{"compound": "Rh", "space_group": "Fm-3m, cubic", "system": "off-center O on the Rh site", "method": "RPBE", "remark": "not checked against measurements", "formation energy above that of the most favorable O site [eV]": 0.21}
{"compound": "SiCl2CH2CHCH2 adsorbed on the (010) surface of NiSi with mixed Ni/Si termination (lattice parameters b < a < c)", "method": "RPBE//rev-vdW-DF2", "remark": "the same calculation in rev-vdW-DF2 missed its lab check", "formation energy referenced to gas-phase CH4, SiH4, HCl and H2 [eV]": 0.67}
{"compound": "aqueous reaction Si(OH)3-NH2 + H2PO4⁻ (Si–N scission, SiN_x cluster model)", "system": "3 further explicit waters, etchant at 1 mol/L, associative path", "method": "ωB97M-V/SMD//B3LYP-D4", "remark": "this method missed its lab check; ωB97M-V's Si-N barriers are far below those from measured etch rates", "effective activation Gibbs energy at 25 °C (maximum rise above the lowest preceding minimum, reactants included) [kJ/mol]": 26.6, "common logarithm of the transition-state theory (TST) rate per bond per second in 1 molar etchant at 25 °C": 8.1}
{"compound": "GaP", "system": "Ge replacing P, charge -1, no free-carrier scattering, 1e20 defects/cm³", "method": "r2SCAN + T-matrix and Boltzmann transport", "remark": "this method missed its lab check on dopants that give free carriers; the defect's scattering is probably a little low", "κL reduction at 300 K [%]": 42, "additional thermal resistivity at 300 K [m K/kW]": 7.0}
{"compound": "4H-SiC", "system": "As replacing C, 4H polytype, hexagonal (h) C site, charge +1", "method": "HSE06", "separation between the arsenic atom and each of its 3 nearest silicon atoms [Å]": 2.17, "stretching force constant between arsenic and each of its 3 nearest silicon atoms [eV/Å²]": 16.8, "interatomic distance r(As–Si) to the 4th closest Si atom [Å]": 2.20, "As–Si stretching force constant for the 4th nearest Si atom [eV/Å²]": 15.3}
{"compound": "SrSn4", "space_group": "Cmcm, orthorhombic", "system": "r2SCAN structure, axes a < c < b", "method": "r2SCAN + SOC", "(ρ₀λ)_a, constant mean free path [×10⁻¹⁶ Ω m²]": 12.7, "ρ₀λ product along b (constant mean free path approximation) [×10⁻¹⁶ Ω m²]": 17.6, "ρ₀λ product along c (constant mean free path approximation) [×10⁻¹⁶ Ω m²]": 19.5, "product of bulk resistivity and electron mean free path ρ0λ (constant λ, conductivity averaged over directions) [×10⁻¹⁶ Ω m²]": 16.1}
{"compound": "the aqueous cleavage of the Ge-O bond of GeF3-OSiH3 (a cluster model of SiGe's oxide) by H2O2 (keeping its O-O bond)", "system": "3 further explicit waters, etchant at 1 mol/L, associative path", "method": "B3LYP-D4/C-PCM", "remark": "this method missed its lab check", "Gibbs energy change at 25 °C on going from the structure at the foot of the ωB97M-V barrier to the one at its top [kJ/mol]": 46.1}
{"compound": "pristine monoclinic ZrO2(001)", "system": "surface Zr atom (bonded to 5 O; 0.9 Å below the surface's top heavy atom; one of 4 alike)", "method": "HSE06 ΔSCF on r2SCAN+rVV10 geometries", "remark": "its lab check passed, but had no case like this; the surface is metastable, as it has a lower form; its calibration, in a metal, may not carry over; less sure for a transition metal in a compound", "EB(Zr 3d5/2) (E_vac = 0, calibrated to one experimental line) [eV]": 187.25}